Simulation summary

At the WC level, a BaLa2HfO6(001) slab (P2_1/c) (17.4-Å-thick slab) (remark: doubtful: it includes the strain energy of another functional's geometry) shows a surface energy of 1.1 J/m2. At the GGA-PBEsol level, a TiW4(0001) slab (R-3m) (9.2-Å-thick slab) shows a work function of 4.3 eV. At the GGA-PBEsol level, a Ta atom occupying a Ti lattice site in TiCrC2 (R-3m) (1 of 7 replaced) shows a density of states within about 0.4 eV of the Fermi level of 0.526 states/eV per atom. According to GGA-PBEsol, MgCdHgZnS4 (P3) has a formation energy of -0.7 eV/atom. According to r²SCAN, O substituting for N (site 3 of 3) in Ti6CN5 (C2/m) (20% O) has a lattice constant a of 15.61 Å, a lattice constant b of 3.001 Å, a lattice constant c of 5.232 Å, a mean distance from the doped site to its 6 nearest neighbours of 2.192 Å and a change in volume per atom of 0.537 %. According to GGA-PBEsol, a neutral Sn-on-Pb antisite (next to 4 S and 2 Se) in Pb2Sn4S3Se3 (Pm) (24-atom cell) (remark: doubtful: the k-points may have missed a band edge, or a crossing of bands) has a computed gap between filled and empty levels of 0.143 eV. At the GGA-PBEsol level, Au substituting for Ni (next to 4 Fe, 4 Ni and 4 Pt) in MnFe2Pt4Ni5 (P4mm) (10% Au) shows a lattice constant a of 3.787 Å, a lattice constant c of 10.67 Å, a mean distance from the doped site to its 12 nearest neighbours of 2.655 Å and a change in volume per atom of 2.392 %. At the PBE+D3 level, InGa3O6 (R3) (remark: doubtful: it includes the strain energy of another functional's geometry) shows a formation energy of -1.8 eV/atom.